When Ce2CsS6 (Amm2, no. 38) is calculated with r2SCAN+rVV10, the theoretical band gap E_g of the nonmetallic spin channel is 1.76 eV.
We ran r²SCAN on SnRh2Ba (R-3m, no. 166) and found that its theoretical band gap with SOC is 0.00 eV.
We ran r²SCAN on RuZr5Sb2 (I4/mcm, no. 140) and found that its Re(ε) at 633 nm is 4.3 and its imaginary dielectric function ε_2(633 nm) is 15.
When PtScGe (Pnma, no. 62) is calculated with r²SCAN, the main component V_zz of the EFG tensor at Sc is 0.32 ×10²¹ V/m², the scandium electric field gradient (EFG) asymmetry parameter is 0.45, the unsigned quadrupole coupling constant (QCC) of Sc is 1.69 MHz, the max. NQR freq. (Sc) is 0.355 MHz, the main component V_zz of the EFG tensor at Ge is 7.02 ×10²¹ V/m² and the germanium electric field gradient (EFG) asymmetry parameter is 0.23.
When C13H11ClN2O7 (P-1, no. 2) is calculated with r2SCAN+rVV10, the shortest C–H bond length is 1.08 Å, the shortest C–O bond length is 1.22 Å, the shortest O–N bond length is 1.22 Å, the shortest C–N bond length is 1.35 Å, the C–C nearest-neighbor distance is 1.38 Å and the shortest O–Cl bond length is 1.45 Å.
When V3Pb2O9 (P1, no. 1) is calculated with r2SCAN+U, the conduction-band effective mass along b is 1.4 mₑ.
When RbHoSe2O8 (P-3, no. 147) is calculated with r²SCAN, the oxygen 2p occupation number per atom is 4.9 and the centre of gravity of the occupied O 2p states with respect to the top of the valence band is -1.86 eV.
We ran r²SCAN on Pd2Bi2Te (Cmc21) and found that its maximum ρλ over the transport axes is 43.7 ×10⁻¹⁶ Ω m².
When Ag5Mg4 (Immm, no. 71) is calculated with r²SCAN, the Im ε_inter at ħω = 3 eV is 6.2 and the Im ε_inter at ħω = 5 eV is 2.5.
When C12H16AgClN4O6 (P-421c, no. 114) is calculated with r2SCAN+rVV10, the nitrogen 2p occupation number per atom is 3.6, the centre of gravity of the occupied N 2p states with respect to the top of the valence band is -3.52 eV, the hydrogen 1s occupation number per atom is 0.7, the centre of gravity of the occupied H 1s states with respect to the top of the valence band is -4.97 eV, the chlorine 3p occupation number per atom is 1.4 and the centre of gravity of the occupied Cl 3p states with respect to the top of the valence band is -7.34 eV.
When Ba2Mg6Ag3 (P-62m) is calculated with r²SCAN, the unscreened plasma energy of the conduction electrons is 3.93 eV, the minimum Drude plasma frequency over polarization directions is 3.49 eV, the energy of the lowest-lying plasmon is 8.03 eV, the plasmonic quality factor −ε_1/ε_2 at 633 nm is 1.4, the solar-weighted absorptance of an optically thick sample is 24 % and the T_lum (film thickness 10 nm) is 37 %.
We ran r²SCAN on Al5O7(OH) (P63mc) and found that its m_e* (DOS) is 0.40 mₑ, its conduction band effective density of states N_c at 300 K is 6.4e+18 cm⁻³, its E_CB2 − E_CB1 is 1.63 eV, its m_h* is 3.2 mₑ, its effective hole mass for density of states calculations is 5.2 mₑ and its 300 K effective density of valence-band states N_V is 2.9e+20 cm⁻³.